DFT results

amorphous InGaZnO4 of low density (4.75 g/cm³), O atom (bonded to 2 In and 2 Zn; 3.84 Å from the defect) at an O vacancy (charge 0; the missing O was bonded to 2 In, 1 Ga and 1 Zn; nearest metals Zn at 1.8 Å, Ga at 1.9 Å, In at 2.6 Å, In at 2.6 Å and Ga at 3.3 Å) | r2SCAN (remark: such values missed their lab check; a learned potential made the glass) | quadrupole coupling C_Q of ¹⁷O 2.42 MHz | field-gradient asymmetry η 0.62
CaIrSn2 [No. 63], r2SCAN cell and atomic positions, with b > c > a | LAK | product ρλ of resistivity and mean free path (constant mean free path, along a) 15.2 ×10⁻¹⁶ Ω m² | product ρλ of resistivity and mean free path (constant mean free path, along b) 31.2 ×10⁻¹⁶ Ω m² | product ρλ of resistivity and mean free path (constant mean free path, along c) 21.2 ×10⁻¹⁶ Ω m² | product ρλ of resistivity and mean free path (constant mean free path, from the conductivity's mean over directions) 20.7 ×10⁻¹⁶ Ω m²
dissociation of adsorbed SiCl3 into adsorbed SiCl2 and adsorbed Cl on the Ru/Si-terminated (110) surface of CsCl-type RuSi | r2SCAN+rVV10//rev-vdW-DF2 (remark: the same calculation in rev-vdW-DF2 missed its lab check; the saddle is mainly another motion than the bond's breaking) | activation barrier from the adsorbed reactant 0.90 eV
F atom transfer from adsorbed SiFN(CH3)2 to the Si-terminated NbSi2(10-12) surface, leaving SiN(CH3)2* | rev-vdW-DF2 | Si-F distance in the transition state (breaking bond) 1.80 Å | magnitude of the transition state's imaginary frequency (rigid slab) 107 cm-1 | net Bader charge on the adsorbate in the transition state -0.46 e | zero-point correction to the forward barrier -0.06 eV
gaseous MoCl5(SMe2)⁺, singlet, cation of: pentachloro(dimethyl sulfide)molybdenum | ωB97X-D3(BJ) (remark: a ground state's spin is unsure) | largest Cl-Mo-S angle 177 degrees
reactant complex of the gas-phase ligand exchange Rh(C2H4)2(acac) + BH3 → RhH(C2H4)2 + BH2OC(CH3)(CHC(CH3)(O)), singlet; acac: acetylacetonate | ωB97X-D3(BJ) | entropy at 298 K and 1 bar relative to the separated reactants -148.7 J/(mol K) | C-B distance (additional bond between the two reactants) 1.74 Å | C-B Mayer bond order (additional bond between the two reactants) 0.66 | total Hirshfeld charge on the first reactant's atoms 0.39 e
surface reaction CH3CH2CH2C_ads → CH3CH2CHC_ads + H_ads on NiSi(111), Ni/Si termination | harmonic transition-state theory on r2SCAN+rVV10//rev-vdW-DF2 (remark: the same calculation in rev-vdW-DF2 missed its lab check on barriers) | log10 of the forward rate constant in s⁻¹ (200 °C) 7.1 | log10 of the forward rate constant in s⁻¹ (300 °C) 8.1 | log10 of the forward rate constant in s⁻¹ (400 °C) 8.8 | log10 of the backward rate constant in s⁻¹ (300 °C, per site at unit coverages) 3.5
zincblende Ge0.5Si0.5 [No. 216], Al_Ge center, ordered model, q = -1, n_def = 1×10²⁰ cm⁻³, without phonon-carrier scattering | HSE06 (partly with r2SCAN force constants) + T-matrix and Boltzmann transport (remark: the same calculation in r2SCAN missed its lab check on dopants that give free carriers; the real, disordered material conducts heat much less well) | lattice thermal conductivity at 300 K (with only the defect's mass change) 96.0 W/(m K) | lattice thermal conductivity at 300 K (with only the defect's force-constant change) 103 W/(m K)
the product complex of the gas-phase reaction Si(OCH3)3(CH2CH2CH3) + SiF(OH)(OSiH3)2 → Si(OCH3)2(CH2CH2CH3)(OSiF(OSiH3)2) + CH3OH, singlet; second reactant: a molecular model of a silanol beside a fluoride; surface modeled: silica | PBE0-D3(BJ)//ωB97X-D3(BJ) (remark: not checked against measurements) | enthalpy at 298 K relative to the separated reactants -74.5 kJ/mol
YPdTl [No. 189], r2SCAN-optimized geometry | r2SCAN + Boltzmann transport with a constant relaxation time (remark: this method missed its lab check on Hall coefficients for a constant mean free path; a component's sign depends on the scattering that is assumed; so anisotropic that a polycrystal's value can lie far from the mean) | ordinary weak-field Hall coefficient at 295 K (negative if electron-like) (field along a) 1.85 ×10⁻¹⁰ m³/C | ordinary weak-field Hall coefficient at 295 K (negative if electron-like) (field along c) 15.7 ×10⁻¹⁰ m³/C | ordinary weak-field Hall coefficient at 295 K (negative if electron-like) (averaged over directions) 6.47 ×10⁻¹⁰ m³/C
elementary step RuO2* → RuO* + O* on C-covered Ru(0001) with 3.9 preadsorbed C atoms per nm², 1.02 nm² of surface per periodic cell | rev-vdW-DF2 (remark: this method missed its lab check on clean surfaces' barriers; the search may have missed a lower arrangement of the layer) | activation barrier from the adsorbed reactant 0.36 eV
α-cristobalite SiO2(101) with a single-silanol density of 4.9 nm⁻², band of the symmetric C-H stretch of CH3 bonded to N (2 modes per cell) at the reacting site after the step O-Hf(C5H5)(NMe2)2* → O-HfH(C5H5)(NMe2)* + MeN=CH2 (earlier: HfCp(NMe2)3 binds at O-H and loses NMe2 as HNMe2), cell covering 1.6 square nanometres | r2SCAN+rVV10 (remark: such values missed their lab check in r2SCAN+rVV10; the product may have lower forms) | harmonic wavenumber of the band's lowest mode 2956 cm-1 | harmonic wavenumber of the band's highest mode 2961 cm-1
Si(001)-(2×1) with no spectator adsorbates around the reaction site, reaction SbH* → Sb* + H* (decomposition of an adsorbed fragment; the group's H moves to a surface Si atom that is two bonds from its site) bridging the two atoms of one dimer (Si and Si), cell cross-section 2.36 nm² parallel to the surface | rev-vdW-DF2//r2SCAN+rVV10 (remark: not checked against measurements) | reaction energy -0.44 eV
conversion of surface-bound cyclo[CCCH2CH2CCHCH2CH] to cyclo[CCCH2CH2CCCH2CH] by O adatoms, with OH* as co-product, on Ir(111) | rev-vdW-DF2 (remark: not checked against measurements) | reaction energy (each species adsorbed separately) 0.19 eV
gaseous SeOBr, name: bromooxoselenium | r2SCAN-D4//ωB97X-D3(BJ) (remark: not checked against measurements) | vertical ionization energy 9.40 eV | adiabatic ionization energy 9.37 eV | vertical electron affinity 1.69 eV
vacuum-separated Hf0.5Zr0.5O2 (011) slab containing 8 cation planes and constructed from the non-centrosymmetric orthorhombic structure (space group Pca2_1), both faces modified, each with 3 × (2 F replacing one O) per 37 Å² cell, Hf and Zr occupying alternate planes, polar along c | r2SCAN+rVV10 (remark: not checked against measurements) | mean bond length of F bound to 1 cation (at the polarization's positive face) 1.89 Å | mean Bader charge of F bound to 1 cation (at the polarization's positive face) -0.66 e | mean bond length of F bound to 2 cations (at the polarization's positive face) 2.17 Å | mean Bader charge of F bound to 2 cations (at the polarization's positive face) -0.77 e | mean bond length of F bound to 3 cations (at the polarization's positive face) 2.22 Å | mean Bader charge of F bound to 3 cations (at the polarization's positive face) -0.76 e
Mo(110) (clean surface), bis(ethylbenzene)molybdenum adsorbed on a full inhibitor layer of butanal (bound by butanal → C4H7O* + ½ H2; 5.9 per nm²), less one molecule per cell,, cell footprint 1.54 nm² | transition-state theory on optB88-vdW//r2SCAN+rVV10 (remark: not checked against measurements; with estimated vibrations) | Arrhenius activation energy of molecular desorption (250 °C) 0.76 eV | log10 of the rate constant of molecular desorption in s⁻¹ (150 °C) 9.3 | log10 of the rate constant of molecular desorption in s⁻¹ (250 °C) 11.1 | log10 of the rate constant of molecular desorption in s⁻¹ (350 °C) 12.3
an extra Ir atom in amorphous Si3N4, charge +3, Fermi level at mid-gap, mean over cells' lowest sites | r2SCAN+rVV10 on r2SCAN geometries (remark: not checked against measurements; a learned potential made the glass; charge or spin leaves the guest in some cells; an electronic state is unsure; the guest binds to a flaw of the glass in some cells) | solution energy (against bulk Ir) 6.06 eV | solution energy (against a free Ir atom) -1.52 eV
γ-surface point at 50% of the 1/3[1-100] slip vector on (0001) in a disordered hcp Ru0.667Rh0.333 alloy, neglecting segregation | r2SCAN (remark: rough) | expansion normal to the fault 0.10 Å
an isolated pair of neutral As atoms, lowest electronic state found, relative to the separate atoms | scalar-relativistic LDA (remark: not checked against measurements) | interaction energy (0.6 Å apart) 967.5 eV | interaction energy (0.7 Å apart) 550.3 eV | interaction energy (0.8 Å apart) 310.7 eV | interaction energy (0.9 Å apart) 183.7 eV | interaction energy (1 Å apart) 112.8 eV | interaction energy (1.1 Å apart) 70.52 eV
face-centered cubic rhodium metal, Pd_Rh center | RPBE (remark: the same calculation in PBEsol missed its lab check) | relaxation volume 1.3 Å³ | slope of the formation energy with tensile biaxial strain in the (111) plane -29 meV/% | slope of the formation energy with tensile strain under uniaxial stress along [100] -8 meV/%
H-covered Ge(100)-(2×1) at 1 ML (one H per dimer atom), reaction Ge-H* + TiCl4 → Ge-TiCl3* + HCl (ligand exchange on a hydrogen-ended surface), cell cross-section 1.28 nm² parallel to the surface | r2SCAN+rVV10 | zero-point correction to the activation barrier (from the adsorbed state) -0.08 eV | zero-point correction to the transition-state energy (relative to the separated reactants) -0.06 eV | zero-point correction to the adsorption energy before reaction 0.01 eV | zero-point correction to the reaction energy (from the separated reactants to the separated products) -0.04 eV
beta-silicon nitride, Re_Si center, q = -1 | r2SCAN | Bader charge of N (one atom 1.9 Å from the defect's centre) -2.00 e | Bader charge of N (mean over 2 atoms 2.0 Å from the defect's centre) -2.08 e | Bader charge of N (one atom 2.1 Å from the defect's centre) -2.07 e | Bader charge of N (one atom 2.5 Å from the defect's centre) -2.28 e | Bader charge of Si (one atom 2.8 Å from the defect's centre) 3.08 e | Bader charge of Si (mean over 4 atoms 3.0 Å from the defect's centre) 3.08 e
bare (001) surface of C54-TiSi2, surface Si atom (bonded to H, 2 Si and 4 Ti; 0.1 Å above the adsorbate-free surface's top heavy atom) beside reacted SiH2(NHtBu)2 (split into C8H21N2Si (on Si and Ti) and H (on Si)), adsorbed at an areal density of 0.64/nm² | r2SCAN ΔSCF on r2SCAN+rVV10 geometries (remark: its lab check passed, but had no case like this; the thin slab distorts; the surface is metastable, as it has a lower form; other products may be lower) | core-level Si 2p3/2 binding energy (from the Fermi level, calibrated to one measured line) 99.28 eV | core-level Si 2p3/2 binding-energy shift (relative to the substrate's own line) 0.31 eV | initial-state part of the Si 2p3/2 shift (relative to the substrate's own line) 0.26 eV | final-state (screening) part of the Si 2p3/2 shift (relative to the substrate's own line) 0.05 eV
Co(CH3C(O)CHC(CH2)O)* on Si-terminated CoSi2(111) | rev-vdW-DF2 | shortest bond from adsorbate Co to surface Si 2.27 Å | shortest bond from adsorbate Co to surface Co 2.54 Å | shortest bond from adsorbate C to surface Si 1.98 Å | shortest bond from adsorbate O to surface Si 1.77 Å | shortest bond from adsorbate O to surface Co 2.21 Å | longest C-C bond length within the adsorbate 1.51 Å
one Mn atom adsorbed on freestanding graphene with an SW defect | rev-vdW-DF2 on r2SCAN+rVV10 geometries (remark: not checked against measurements; assumes that the spin changes freely) | barrier to pass through the sheet from where it lands 2.87 eV
Cu substituting for one Mo atom at a depth of 4.1 Å in Si-terminated Mo3Si(110) | rev-vdW-DF2 (remark: this method missed its lab check on pure metals) | substitution energy (Cu taken from solid Cu, Mo returned to solid Mo) 1.73 eV
amorphous In-Ga-Zn oxide (In:Ga:Zn = 3:2:1), O atom (bonded to 3 In and 1 Ga at 2.00 to 2.20 Å), defect-free, quenched sample 2 | HSE06 on r2SCAN geometries (remark: such values missed their lab check; a learned potential made the glass) | quadrupole coupling C_Q of ¹⁷O 2.14 MHz
gas-phase ion-pair formation e⁻ + SnF4(PMe3) → SnF3(PMe3)⁺ (as loosely held pieces) + F⁻ + e⁻ | PBE0-D3(BJ)//ωB97X-D3(BJ) (remark: not checked against measurements) | thermochemical threshold energy at 0 K 6.53 eV
NH2 on bare θ-TaN(0001) with an Ta outermost layer, coverage 1.12 × 10¹⁴ cm⁻², molecular state | vdW-DF2 (remark: the same calculation in r2SCAN+rVV10 missed its lab check; the surface is metastable, as it has a lower form; at best metastable, as a reacted form is lower in r2SCAN+rVV10) | adsorption energy (negative if bound) -3.84 eV
copper dialuminide [No. 140], Au_Cu center | PBEsol on r2SCAN geometries (remark: not checked against measurements) | solution energy (against bulk Au and bulk Cu) -0.15 eV
gas-phase dissociation 4-ClC6H4NH2 → C6H4Cl (SMILES Clc1cc[c]cc1) + NH2, parent molecule: 4-chloroaniline | ωB97M-V//ωB97X-D3(BJ) (remark: not checked against measurements) | bond dissociation energy at 0 K 4.51 eV